First-principles data

Cd2Sb2O7 in Fd-3m (+3% uniaxial strain along [001], other dimensions held) was studied in PBEsol (remark: doubtful: the differences between the cells may be largely numerical noise or rounding), where its direction-averaged hole mass mh (harmonic mean) equals 2.650 m_0.

ordered AlAs₀.₅Sb₀.₅ in Cm, no. 8 (Cm atomic arrangement with 61% mixed pairs) was studied in r2SCAN (remark: doubtful: it includes the strain energy of another functional's geometry), where its ΔE relative to the Cm ordered structure (44% unlike pairs) equals -10.31 meV/atom.

Within PBE+D3(BJ), Bi₃SbTe₆ in R3m, no. 160 ((001)-plane biaxial strain: -1%) is found to have an E_strain of 1.447 meV/atom and a mean in-plane stress (negative in compression) of -0.685 GPa.

ordered MgHf₀.₅Zr₀.₅O₃ in P4/mmm, no. 123 was studied in PBEsol, where its cell volume per atom equals 13.4 Å³ per atom.

Within PET-OMat-S (machine-learned potential), In₅Ga₂P₄As₃ in R3m, no. 160 is found to have an E_form of -0.23 eV per atom.

In₂SbCl in P6̄m2, no. 187 was studied in rev-vdW-DF2, where its lattice parameter along the a axis equals 3.785 angstrom, its cell parameter along the c axis equals 20.58 angstrom, its ρ equals 5.031 g/cm^3 and its mean nearest-neighbour distance equals 2.842 angstrom.

Within rev-vdW-DF2, PtS in P42/mmc (-1.5% biaxial strain in the (100) plane) is found to have a lowest Γ-point phonon frequency excluding acoustic modes (imaginary reported as negative) of 105.6 1/cm.

Within SevenNet-0+D3(BJ) (machine-learned potential), Bi₃PO₇ in P1̄, no. 2 is found to have a bulk modulus B of 89 GPa.